We ran RPBE ΔSCF on r²SCAN+rVV10 geometries on a C atom (bonded to 3 H and O) of intact adsorbed SiMe3(OMe) on clean CoSi2(111) surface with Si–Co–Si trilayer termination (θ = 0.91 nm⁻²) (remark: not checked against measurements) and found that its core-level C 1s binding-energy shift (relative to C bonded to 3 H and O in gaseous SiMe3(OMe), after adding the adsorbate-free surface's work function) is -0.65 eV.
We ran ωB97M-V//ωB97X-D3(BJ) on the gas-phase EI fragmentation pathway PI2 + e⁻ → PI + I⁺ + 2e⁻ (remark: not checked against measurements) and found that its thermochemical threshold energy at 0 K is 12.30 eV.
When a freestanding [111]-oriented nanowire, 1.18 nm in diameter, of AlPt (P213, cubic) (wire stoichiometry Al32Pt32, 64 atoms in the 1D unit cell, temperature 300 K, axial current flow) is calculated with PBEsol on rescaled r²SCAN geometries (remark: not checked against measurements; the k-mesh may miscount a channel), the ballistic conductance is 3.32 G₀, the ballistic conductance per cross-sectional area is 0.235 ×10¹⁵ S/m², the ratio to the bulk's ballistic conductance per area is 1.13 and the ratio to the bulk's conductivity (at the same constant relaxation time) is 0.439.
We ran optB88-vdW//rev-vdW-DF2 on the surface reaction IrCl3(ads) + SiI3(ads) → IrCl2(ads) + SiClI3(ads) on Si-terminated IrSi(011) (lattice parameters b < a < c) (remark: this method puts whole depositions too far uphill; a bond is so stretched that an adsorbate may be little more than its pieces) and found that its reaction energy (each species adsorbed separately) is 0.81 eV.
We ran r²SCAN on r²SCAN+rVV10 geometries on a C atom (bonded to 3 C and Pt) of gaseous trimethyl(methylcyclopentadienyl)platinum (Pt(MeCp)Me3) (gas phase, single molecule) and found that its Bader charge of C (ground state) is -0.10 e and its Bader charge of C (with the core hole, counting its charge) is -1.19 e.
We ran ωB97M-V/SMD//B3LYP-D4 on cleavage of the Sn–O bond by the oxygen atom of NH2OH in a Sn(OH)3-OSn(OH)3 cluster representing SnO2 in water (3 extra explicit H2O, [etchant] = 1 M, incoming ligand coordinates to the metal first) (remark: this method missed its lab check; no saddle was found, so a constrained structure stands in for it; includes the metal's uptake of water; the metal may hold too few waters; forms with a further bridge, which can be much lower, were left out) and found that its electronic energy of the fourth transition state relative to the separated reactants (Sn-O breaks) is -121.8 kJ/mol.
We ran LAK on r²SCAN geometries on an O atom (bonded to 4 In; 3.12 Å from the defect) at an O vacancy (charge +2; the missing O was bonded to 3 In and 1 Zn; nearest metals Zn at 1.9 Å, In at 2.3 Å, In at 2.6 Å, In at 2.7 Å and In at 3.2 Å) in amorphous In-Zn mixed oxide with a molar In-to-Zn ratio of 2:1 (remark: such values missed their lab check; a learned potential made the glass) and found that its quadrupole coupling C_Q of ¹⁷O is -1.48 MHz.
We ran r2SCAN on a Ga atom (bonded to 4 O; 2.98 Å from the defect) at interstitial H (charge -1; as a hydroxyl; nearest metals Zn at 2.5 Å, Ga at 2.5 Å, In at 2.7 Å, In at 2.8 Å and Ga at 3.0 Å) in amorphous In-Ga-Zn-O (In:Ga:Zn = 3:2:1) (remark: not checked against measurements; a learned potential made the glass; metals trap two of the electrons, and in HSE06 such forms are almost never as stable as charge +1; without the cell's charged background, about 0.2 eV higher per unit of positive charge; with the core hole its sign may differ) and found that its initial-state Ga 1s binding-energy shift (relative to its element's mean in the defect-free film) is -0.05 eV and its initial-state Ga 1s binding-energy shift (relative to the same atom without the defect) is -0.08 eV.